First-principles data

According to r2SCAN meta-GGA, B2NP [Amm2] has a m$_e$* of 0.47 m_0.